According to DFT (PBEsol), Ti4TaV3Mn2 [Amm2] has a formation energy of -0.06 eV/atom. According to MVS, TlSnI3 [R-3] has a hole mass (harmonic mean over directions) of 0.467 m_e. At the MS2 level, PbAs2O6 [P-31m] (on the lattice of CdAs2O6) shows a calculated band gap of 1.87 eV. According to r2SCAN+D3(BJ), 1T-TaSe2 [P-3m1] (+1% uniaxial strain along [1-100]) has a mean transverse strain of -0.198 %. According to r2SCAN+SOC, Zn4SSe2Te [R3m] (remark: doubtful: it includes the strain energy of another functional's geometry) has a formation energy of -0.47 eV/atom. At the rev-vdW-DF2 level, YSc2Pd3 [P4/mmm] shows a volume of 18.9 Å³/atom. According to PET-OMat-S (machine-learned potential), Ga5PAs2Sb2 [Imm2] has a bulk modulus of 54 GPa. According to DFT-LDA, ordered Sc0.5Al0.5N [C2/m] has a calculated smallest direct gap of 2.610 eV. According to r2SCAN meta-GGA, SnSi2 [Imma] ((001) biaxial strain, ε = -2.25%) has a lattice constant a of 3.964 Å, a lattice constant b of 12.06 Å, a lattice constant c of 5.938 Å, a density of 4.090 g/cm³, a mean distance to the nearest neighbour of 2.419 Å and a shortest distance from Sn to its first shell of neighbours of 2.571 Å. According to HISS, Ca3SeSiC2 [Cmmm] has a calculated band gap of 1.84 eV. According to r2SCAN meta-GGA, TaNb3Co4Ge4 [P-43m] has a static dielectric constant of 30.7. At the SevenNet-0 (machine-learned potential) level, Au4In7Pd [P-43m] shows a volume of 24.0 Å³/atom. At the DFT (PBEsol) level, rock-salt PbSe [Fm-3m] ((110) biaxial strain, ε = -1.2%) shows an energy relative to the unstrained cell of 2.707 meV/atom and a mean in-plane stress, positive in tension of -1.269 GPa. According to PET-OMat-S (machine-learned potential), HgPbS2 [Cm] has a formation energy of -0.24 eV/atom. At the HSE06 hybrid DFT level, HfNbMo6 [P4/mmm] shows a calculated band gap of 0.00 eV. According to WC, Cs4AuI2Cl [P2/m] (remark: doubtful: it includes the strain energy of another functional's geometry) has a formation energy of -1.37 eV/atom. According to HSE06+BSE, TlSnBr3 [R-3] (in the unit cell of TlSnCl3) has a binding energy of the lowest direct exciton of 0.458 eV and a refractive index at 589 nm with excitons of 2.833. According to PET-OMAD-S (machine-learned potential), In2SeI4 [I4/mmm] has a lowest optical phonon at the zone centre (negative if imaginary) of 29.43 cm⁻¹. According to HSE06 hybrid DFT, Zr5Ru [Cmmm] has a lowest optical phonon at the zone centre (negative if imaginary) of 57.19 cm⁻¹. At the PET-OMAD-S+D3(BJ) (machine-learned potential) level, Au3VTe4 [P-43m] (remark: without LO-TO splitting) shows a highest zone-center phonon of 223 cm-1. At the PET-MAD-S 1.6+D3(BJ) (machine-learned potential) level, SrMg2P2 [P-3m1] ([0001] axis strained uniaxially by +0.8%) shows an energy relative to the unstrained cell of 0.455 meV/atom and a uniaxial stress, positive in tension of 0.770 GPa. At the DFT (PBEsol) level, Mg6InSn [P-6m2] shows a bulk modulus of 44 GPa. According to DFT (PBEsol), YGe3 [Cmcm] ([010] axis strained uniaxially by +1%) has a volume of 20.1 Å³/atom. At the MACE-MPA-0+D3(BJ) (machine-learned potential) level, Zn2GeTe4 [I-42m] ([100] axis strained uniaxially by +0.75%) (remark: without LO-TO splitting) shows a highest zone-center phonon of 213 cm-1. According to GFN1-xTB (tight binding), ordered Sn0.125Ge0.25Si0.625 [Pmm2] ((100) biaxial strain, ε = -3.6%) has an energy relative to the unstrained cell of 24.65 meV/atom and a mean in-plane stress, positive in tension of -4.329 GPa. According to DFT (PBEsol), SrNiSeO6 [P312] (remark: doubtful) has a static dielectric constant of 11.2. According to PET-OMat-S (machine-learned potential), MgMoSe4 [P2/c] has a volume of 23.9 Å³/atom. According to DFT (PBEsol), Co2NiGe2 [R3m] (under an applied pressure of 4 GPa) has a lowest optical phonon at the zone centre (negative if imaginary) of 141.4 cm⁻¹. At the DFT (PBEsol) level, BaSrMgB2S6 [Cm] (+1% biaxial strain in the (100) plane) shows a volume of 21.4 Å³/atom. According to DFT-LDA, LaYO3 [R-3] has a calculated smallest direct gap of 4.341 eV. At the r2SCAN+SOC level, ZrPd [P4/nmm] (remark: doubtful) shows a mean Fermi velocity of 2.951 10⁵ m/s. According to DFT (PBEsol), Ga3AlP2Sb2 [R3m] has a formation energy of -0.19 eV/atom.